DFT results

| Compound | Symmetry | Theory | B/G | Speed of longitudinal sound waves [km/s] | Shear wave velocity [km/s] | Mean sound velocity vm [km/s] | Debye temperature [K] | κ_min [W/m·K] |
|---|---|---|---|---|---|---|---|---|
| SrCuNb2O6F | I-4m2 | r²SCAN | 2.23 | 5.60 | 2.97 | 3.32 | 417 | 1.1 |